According to PET-OMat-S (machine-learned potential), Al₄Cr₃ (space group I4/mmm) (remark: without LO-TO splitting) has a highest Γ-point phonon frequency of 396 cm-1.